## Cd<sub>5</sub>S<sub>3</sub>Te<sub>2</sub> (Imm2), +0.75% (010) biaxial strain
PBEsol results
remark: doubtful: the gap is so narrow that the bands may be inverted
harmonic mean of the directional hole effective masses: 0.414 m_0

## B<sub>7</sub>As<sub>3</sub>Sb<sub>4</sub> (R3), -2.4% (0001) biaxial strain
GLLB-SC results
harmonic mean of the directional hole effective masses: 0.239 m_0

## CaAgTeBr (R-3m)
r2SCAN results
harmonic mean of the directional hole effective masses: 0.559 m_0

## beta-KrF<sub>2</sub> (P4<sub>2</sub>/mnm), at p = 3 GPa
rev-vdW-DF2 results
harmonic mean of the directional hole effective masses: 1.735 m_0

## Cu<sub>4</sub>I<sub>3</sub>Cl (P-43m), -1% (001) biaxial strain
r2SCAN results
harmonic mean of the directional hole effective masses: 0.581 m_0
E<sub>strained</sub> − E<sub>unstrained</sub>: 1.066 meV/atom
average of the two in-plane principal stresses (tension taken as positive): -0.439 GPa

## P<sub>2</sub>OS<sub>2</sub> (C2/m)
rev-vdW-DF2 results
harmonic mean of the directional hole effective masses: 0.904 m_0

## AsCl<sub>3</sub> (P2<sub>1</sub>/c), at p = 8 GPa
LDA results
harmonic mean of the directional hole effective masses: 2.137 m_0

## ZnSnO<sub>2</sub> (Imma)
r2SCAN+rVV10 results
harmonic mean of the directional hole effective masses: 0.902 m_0

## SrBi2TiO6 (R3), at 6 GPa
SG4 results
harmonic mean of the directional hole effective masses: 2.570 m_0

## MgCdZn<sub>2</sub>Se<sub>4</sub> (I-42m)
BEEF-vdW results
harmonic mean of the directional hole effective masses: 0.312 m_0

## ScOF (Pmmn)
vdW-DF-cx results
remark: doubtful
harmonic mean of the directional hole effective masses: 1.354 m_0

## CuNbO<sub>3</sub> (R-3)
LDA results
remark: doubtful
harmonic mean of the directional hole effective masses: 4.436 m_0